ordered Mg$_{0.5}$Zn$_{0.5}$O in Cmmm, No. 65 | r2SCAN+rVV10 | crystallographic density D$_{x}$ 4.13 g cm⁻³ | energy above the lowest-energy combination of other phases 100 meV/atom | cohesive energy (E$_{coh}$) 4.54 eV per atom
intermetallic LiTa$_{2}$Ru$_{3}$ in P4/mmm, No. 123 | GGA-PBEsol | crystallographic density D$_{x}$ 12.89 g cm⁻³ | energy above the lowest-energy combination of other phases 14 meV/atom | density of states at the Fermi level 0.30 per eV per atom
K$_{5}$In(CN$_{2}$)$_{3}$ in P1, No. 1 | r2SCAN+rVV10 | crystallographic density D$_{x}$ 2.66 g cm⁻³ | energy above the lowest-energy combination of other phases 48 meV/atom | cohesive energy (E$_{coh}$) 4.45 eV per atom
titanium tungsten carbide (TiW$_{4}$C$_{5}$) in P6$_{3}$/mmc, No. 194 | r²SCAN | crystallographic density D$_{x}$ 13.58 g cm⁻³ | energy above the lowest-energy combination of other phases 11 meV/atom | cohesive energy (E$_{coh}$) 7.81 eV per atom | density of states at the Fermi level 0.11 per eV per atom
CsErS2 in R-3m | r²SCAN | crystallographic density D$_{x}$ 5.32 g cm⁻³ | energy above the lowest-energy combination of other phases -67 meV/atom
VCrC2 in R-3m | r²SCAN | crystallographic density D$_{x}$ 5.93 g cm⁻³ | energy above the lowest-energy combination of other phases 92 meV/atom | cohesive energy (E$_{coh}$) 6.05 eV per atom | density of states at the Fermi level 0.30 per eV per atom
thorium monosilicide (ThSi) in Cmcm, No. 63 | r2SCAN+rVV10 | crystallographic density D$_{x}$ 9.02 g cm⁻³ | energy above the lowest-energy combination of other phases 19 meV/atom | cohesive energy (E$_{coh}$) 6.29 eV per atom | density of states at the Fermi level 0.78 per eV per atom [measured: ThSi (Pnma): density = 9.03 g/cm³]
scandium sesquisulfide (Sc$_{2}$S$_{3}$) in P2$_{1}$/m, No. 11 | r2SCAN+rVV10 | crystallographic density D$_{x}$ 2.92 g cm⁻³ | cohesive energy (E$_{coh}$) 5.70 eV per atom [measured: Sc2S3 (Fddd): cohesive energy = 5.71 eV per atom (heats of formation); Sc2S3 (orthorhombic, Fddd): density = 2.91 g/cm³ (298 K)]